First-principles data

Within DFT-r2SCAN, monoclinic zinc protactinium neptunium oxide (Zn₂PaNpO₈) (C2/m, no. 12) is found to have a r2SCAN band gap before spin-orbit correction of 0.95 eV.

Ba3Pd7Ga2 (R-3m) was studied in DFT-r2SCAN, where its ε2^inter(3 eV) equals 11 and its ε2^inter(5 eV) equals 6.1.

orthorhombic intermetallic ZrTi₂Co₂ (Cmc2₁, no. 36) was studied in DFT-r2SCAN, where its reflectance trough wavelength equals 570 nm and its reflectivity at the dip equals 54 %.

Within DFT-r2SCAN, tetragonal intermetallic Hf₈RhCu₃ (P4/mmm, no. 123) is found to have an unscreened Drude plasma energy of 3.32 eV, a minimum Drude plasma frequency over polarization directions of 1.85 eV, an energy of the lowest-lying plasmon of 15.99 eV, an αs (opaque sample) of 42 %, a VLT (10 nm film) of 22 % and a spectral extent of optical hyperbolicity of 0.00 eV.

Ti2Ru3Ga (P-3m1) was studied in DFT-r2SCAN, where its ε2^inter(3 eV) equals 30 and its ε2^inter(5 eV) equals 13.

orthorhombic intermetallic Ba₃Zn₄ (Cmcm, no. 63) was studied in DFT-r2SCAN, where its calculated band gap equals 0.00 eV.

tetragonal strontium iridium phosphide (SrIr₄P₃) (P4/mmm, no. 123) was studied in DFT-r2SCAN, where its ρ × λ (worst axis) equals 26.9 ×10⁻¹⁶ Ω m².

Within r2SCAN+rVV10, monoclinic barium palladium scandium selenide (BaPdScSe₃) (P2₁/m, no. 11) is found to have a Ba 5p electron count per atom (filled states) of 6.0, a barycentre of the filled part of the Ba 5p band referenced to the Fermi energy of -13.04 eV, a Pd 4d electron count per atom (filled states) of 9.2, a barycentre of the filled part of the Pd 4d band referenced to the Fermi energy of -2.52 eV, a Sc 3d electron count per atom (filled states) of 1.7 and a Se 4p electron count per atom (filled states) of 4.9.

Within DFT-r2SCAN, rhombohedral Mg₃CdC₄O₁₂ (R32, no. 155) is found to have a first-neighbor distance r(C–O) of 1.28 Å, a first-neighbor distance r(Mg–O) of 2.04 Å and a first-neighbor distance r(Cd–O) of 2.37 Å.

K4CoP2S8 (P-1) was studied in r2SCAN+rVV10, where its mean atomic spin moment of cobalt including its induced spin density equals 1 μB.

Cs4Rb3KH8 (R-3m) was studied in r2SCAN+rVV10, where its average Bader volume of Cs equals 41.4 Å^3, its average Bader volume of Rb equals 31.8 Å^3, its average Bader volume of K equals 25.4 Å^3 and its average Bader volume of H equals 20.4 Å^3.

Within DFT-r2SCAN, orthorhombic intermetallic Y₂Zn₃Ga (Pmm2, no. 25) is found to have a Ga 4p electron count per atom (filled states) of 2.9 and a barycentre of the filled part of the Ga 4p band referenced to the Fermi energy of -2.26 eV.